Computed values

r2SCAN+U+rVV10 predicts that monoclinic Ca$_4$FeO$_5$ (#12) has a crystal density of 3.81 g/cm3 and a formation energy ΔE$_{cp}$ relative to the most competing phases of 32 meV atom⁻¹. r2SCAN meta-GGA predicts that tetragonal NaN$_2$ (#123) has a crystal density of 2.23 g/cm3, a formation energy ΔE$_{cp}$ relative to the most competing phases of -27 meV atom⁻¹, an atomisation energy per atom of 3.69 eV atom⁻¹ and a N(E$_F$) of 0.46 per eV per atom. r2SCAN+rVV10 gives monoclinic BiMnSe$_2$I (#12) a crystal density of 6.66 g/cm3, a formation energy ΔE$_{cp}$ relative to the most competing phases of 4 meV atom⁻¹ and an atomisation energy per atom of 3.24 eV atom⁻¹. r2SCAN+U predicts that orthorhombic NaNi$_2$O$_4$ (#74) has a crystal density of 4.68 g/cm3. r2SCAN meta-GGA gives orthorhombic HfIr$_2$B$_2$ (#70) a crystal density of 14.28 g/cm3, a formation energy ΔE$_{cp}$ relative to the most competing phases of 218 meV atom⁻¹, an atomisation energy per atom of 7.17 eV atom⁻¹ and a N(E$_F$) of 0.43 per eV per atom. r2SCAN meta-GGA predicts that tetragonal UPt$_2$GaSi (#129) has a crystal density of 13.40 g/cm3, a formation energy ΔE$_{cp}$ relative to the most competing phases of -10 meV atom⁻¹, an atomisation energy per atom of 5.77 eV atom⁻¹ and a N(E$_F$) of 0.85 per eV per atom. rev-vdW-DF2 predicts that orthorhombic ThNTe$_2$ (#63) has a crystal density of 7.95 g/cm3, a formation energy ΔE$_{cp}$ relative to the most competing phases of 83 meV atom⁻¹ and a N(E$_F$) of 0.25 per eV per atom. r2SCAN+rVV10 gives tetragonal SrAgSeF (#129) a crystal density of 6.16 g/cm3, a formation energy ΔE$_{cp}$ relative to the most competing phases of -35 meV atom⁻¹ and an atomisation energy per atom of 4.46 eV atom⁻¹. DFT (PBE) predicts that cubic Ba$_2$NdBiO$_6$ (#225) has a crystal density of 6.94 g/cm3. r2SCAN+rVV10 gives triclinic BePdF$_6$ (#1) a crystal density of 4.33 g/cm3 and an atomisation energy per atom of 3.88 eV atom⁻¹. HSEsol predicts that Ag2Br3 (P-1) has a crystal density of 5.64 g/cm3 and a formation energy ΔE$_{cp}$ relative to the most competing phases of 47 meV atom⁻¹. r2SCAN+rVV10 gives orthorhombic Li$_9$Pd$_2$O$_4$F$_5$ (#71) a crystal density of 3.97 g/cm3, a formation energy ΔE$_{cp}$ relative to the most competing phases of 12 meV atom⁻¹ and an atomisation energy per atom of 4.31 eV atom⁻¹. r2SCAN+rVV10 predicts that Tl5Se2Br (I4/mcm) has a crystal density of 8.71 g/cm3, a formation energy ΔE$_{cp}$ relative to the most competing phases of -13 meV atom⁻¹ and an atomisation energy per atom of 2.90 eV atom⁻¹. DFT (PBE) gives monoclinic La$_2$CoCrO$_6$ (#14) a crystal density of 6.92 g/cm3, a formation energy ΔE$_{cp}$ relative to the most competing phases of 37 meV atom⁻¹ and an atomisation energy per atom of 6.13 eV atom⁻¹. r2SCAN meta-GGA predicts that tetragonal RbKO (#129) has a crystal density of 3.51 g/cm3 and an atomisation energy per atom of 2.57 eV atom⁻¹. r2SCAN meta-GGA predicts that KAuTl2 (P63/mmc) (no spin) has a crystal density of 8.90 g/cm3, an atomisation energy per atom of 2.27 eV atom⁻¹ and a N(E$_F$) of 0.49 per eV per atom. r2SCAN meta-GGA gives orthorhombic TiCuAu (#44) a crystal density of 11.33 g/cm3, a formation energy ΔE$_{cp}$ relative to the most competing phases of -5 meV atom⁻¹, an atomisation energy per atom of 4.32 eV atom⁻¹ and a N(E$_F$) of 0.34 per eV per atom. When Fe2C (phase not stated) is measured, the density is 7.185 g/cm³ (X-ray). DFT (PBE) predicts that orthorhombic Fe$_2$C (#58) has a crystal density of 7.26 g/cm3, a formation energy ΔE$_{cp}$ relative to the most competing phases of 43 meV atom⁻¹, an atomisation energy per atom of 5.85 eV atom⁻¹ and a N(E$_F$) of 0.81 per eV per atom. r2SCAN meta-GGA predicts that cubic GdScAu$_2$ (#225) has a crystal density of 11.43 g/cm3, a formation energy ΔE$_{cp}$ relative to the most competing phases of 64 meV atom⁻¹, an atomisation energy per atom of 4.53 eV atom⁻¹ and a N(E$_F$) of 0.54 per eV per atom. r2SCAN+U predicts that rhombohedral NiMnO$_2$ (#166) has a crystal density of 6.06 g/cm3 and a formation energy ΔE$_{cp}$ relative to the most competing phases of 7 meV atom⁻¹. r2SCAN meta-GGA gives Na3SbF6 (C2/m) a crystal density of 3.34 g/cm3, a formation energy ΔE$_{cp}$ relative to the most competing phases of 79 meV atom⁻¹ and an atomisation energy per atom of 3.84 eV atom⁻¹. r2SCAN meta-GGA gives tetragonal Cs$_2$CuAuI$_6$ (#139) a crystal density of 5.17 g/cm3, a formation energy ΔE$_{cp}$ relative to the most competing phases of -9 meV atom⁻¹ and an atomisation energy per atom of 2.46 eV atom⁻¹. r2SCAN meta-GGA gives rhombohedral Mn$_7$Cl$_{12}$ (#148) a crystal density of 3.11 g/cm3, a formation energy ΔE$_{cp}$ relative to the most competing phases of 134 meV atom⁻¹ and an atomisation energy per atom of 3.41 eV atom⁻¹. DFT (PBE) predicts that orthorhombic K$_2$Hf$_2$O$_5$ (#70) has a crystal density of 4.74 g/cm3 and an atomisation energy per atom of 6.07 eV atom⁻¹.